We ran PET-MAD-S 1.6 (machine-learned potential) on W₄GeC (space group P2/c, monoclinic) and found that its formation energy is 0.45 eV per atom.

When Sr₃BaLiB₃N₆ (space group R3̄m, rhombohedral) is calculated with PBEsol, the formation energy is -1.15 eV per atom.

When Ca2IrRhZn4 (space group Amm2) is calculated with vdW-DF-cx (remark: doubtful: it includes the strain energy of another functional's geometry), the formation energy is -0.35 eV per atom.

We ran PBEsol on Au₄W (space group I4/m, tetragonal) and found that its formation energy is 0.37 eV per atom.

We ran MS1 on SrBaSTe (space group R3m, rhombohedral) and found that its formation energy is -2.07 eV per atom.

When TiIn₂CoO₆ (space group R3, rhombohedral) is calculated with r2SCAN, the formation energy is -2.14 eV per atom.

We ran SevenNet-0 (machine-learned potential) on Ir₆MnTi (space group P6̄m2, hexagonal) and found that its formation energy is -0.43 eV per atom.

We ran PET-OMAD-S (machine-learned potential) on Sn₂In₆Ba (space group P4/mmm, tetragonal) (remark: doubtful: it relaxed to a cell whose proportions differ from the given one's by over 8%) and found that its formation energy is -0.19 eV per atom.

We ran HSE06 on LuAsO₃ (space group R3m, rhombohedral) and found that its formation energy is -2.47 eV per atom.

We ran MACE-MPA-0 (machine-learned potential) on V4C2SnGe (space group P-6m2) and found that its formation energy is -0.45 eV per atom.

When Al₅Ni₂Ti (space group P2/m, monoclinic) is calculated with HSE06, the formation energy is -0.26 eV per atom.

We ran PBEsol on Cu₄Pt₃Co (space group C2/m, monoclinic) and found that its formation energy is -0.06 eV per atom.